Simulation summary

When Ti3Tl2B4 (titanium thallium boride) in R-3m, rhombohedral is calculated with r²SCAN, the mean atomic volume is 13 Å³ per atom.

When Sc3GeTe in P4/nmm, tetragonal is calculated with r²SCAN, the net magnetization is 0.0 Bohr magnetons per atom.

When the (1 0 0) surface plane of Cu6Al19Se32 (copper aluminum selenide) in Cm, monoclinic is calculated with r²SCAN, the F adsorption energy (r2SCAN) is -2.72 eV.

We ran r²SCAN on NaLiZnTe2 (sodium lithium zinc telluride) in P3m1, trigonal and found that its ρ is 4.43 g/cc, its formation energy ΔE_cp relative to the most competing phases is 14 meV per atom and its cohesive energy (E_coh) is 2.65 eV/atom.

When TiAs2O5 in Pbcn, orthorhombic is calculated with HSE, the calculated electronic band gap is 2.5 eV.

When intermetallic MnFeOs2 in Ama2, orthorhombic is calculated with r²SCAN, the ρ is 15.46 g/cc, the formation energy ΔE_cp relative to the most competing phases is 83 meV per atom, the cohesive energy (E_coh) is 5.96 eV/atom and the total density of states (TDOS) at E_F is 0.70 per eV per atom.

We ran r²SCAN on Ti3MoN4 (titanium molybdenum nitride) in I-43m, cubic and found that its mean atomic volume is 10 Å³ per atom.

We ran r²SCAN on Ta5Sb4 (tantalum antimonide) in I4/m, tetragonal and found that its ρ is 12.18 g/cc, its formation energy ΔE_cp relative to the most competing phases is -36 meV per atom, its cohesive energy (E_coh) is 5.76 eV/atom and its total density of states (TDOS) at E_F is 0.40 per eV per atom.

When Ag2ZnF4 in Pbam is calculated with GGA-PBEsol, the modulus of rigidity (G) is 19 GPa and the E is 52 GPa.

When CdI2-type HfS2 (start: r²SCAN, carriers: electrons) is calculated with G₀W₀@r²SCAN, the minimum eigenvalue of the G0W0 electron effective mass tensor is 0.47 m0, the maximum eigenvalue of the G0W0 electron effective mass tensor is 2.78 m0, the assured electron density-of-states effective mass (G0W0) is 2.20 m0, the electron complexity factor (G0W0) is 6.2 and the assured Fermi surface complexity factor for electrons from G0W0 is 6.2.

When a neutral Nb vacancy in Nb10Co2Pt3 in Pnnm is calculated with r²SCAN, the change in net magnetic moment per vacancy is 0.32 μ_B.

We ran HSE on Al3Se2S in C2/m, monoclinic and found that its ΔH_f is -0.9 eV/atom.